Simulation summary

formula	symmetry	method	net spin moment [Bohr magnetons per atom]
Pt2PdMn	I4/mmm, tetragonal	DFT-r2SCAN	0.0
AgMg2Ba	R3m, rhombohedral	DFT-r2SCAN	0.1
Zn2Ag2F7	P-1, triclinic	DFT-r2SCAN	0.1
Fr3AgF6	C2/m	DFT-r2SCAN	0.0